DFT results

Crystal, Symmetry, Method, Result
FeHf3Sc3As2, P-62m, r2SCAN meta-GGA, size of the As NMR quadrupolar coupling CQ 2.00 MHz; max. NQR freq. (As) 1.00 MHz
HgAs2O6, P-31m, r2SCAN meta-GGA, size of the O NMR quadrupolar coupling CQ 7.94 MHz; max. NQR freq. (O) 2.27 MHz
NaCu2CmF8, I422, r2SCAN meta-GGA, nearest-neighbour Cu–F distance 1.89 Å; closest curium–fluorine separation 2.36 Å; nearest-neighbour Na–F distance 2.41 Å
AuPd5Ca6, Immm, r2SCAN meta-GGA, average QTAIM atomic volume of Ca 13.5 Å^3; average QTAIM atomic volume of Pd 29.8 Å^3; average QTAIM atomic volume of Au 31.7 Å^3
Ce2Ra2O5, Pbam, r²SCAN+U, average QTAIM atomic volume of Ra 29.5 Å^3; average QTAIM atomic volume of Ce 20.3 Å^3; average QTAIM atomic volume of O 17.0 Å^3
CdGaTaO5, C2/c, r2SCAN meta-GGA, nearest-neighbour Ga–O distance 1.82 Å; nearest-neighbour Ta–O distance 1.96 Å; nearest-neighbour Cd–O distance 2.24 Å
RbCr5O8, C2/m, r²SCAN+U, conduction-band effective mass 7.60 m0
GaCu4Pd5, P4/mmm, r2SCAN meta-GGA, absorption cross section per unit volume of a small sphere in water from 400 to 700 nm 21 μm²/μm³; absorption cross section per unit volume of a small sphere in water from 700 to 1350 nm 4.3 μm²/μm³
Rb3NpPu2S6, C2/m, r²SCAN+rVV10, average QTAIM atomic volume of Rb 27.8 Å^3; average QTAIM atomic volume of Np 21.3 Å^3; average QTAIM atomic volume of Pu 21.0 Å^3; average QTAIM atomic volume of S 32.5 Å^3
HfAc2Cs2S6, C2/m, r²SCAN+rVV10, formation enthalpy -2.06 eV/atom
BaGeS2, Pmc2_1, r²SCAN+rVV10, 44 component of the elastic stiffness tensor in Voigt notation 23.0 GPa; 55 component of the elastic stiffness tensor in Voigt notation 31.8 GPa; 66 component of the elastic stiffness tensor in Voigt notation 36.8 GPa
Cs2EuMgSb2, P-4m2, r²SCAN+rVV10, formation enthalpy -0.85 eV/atom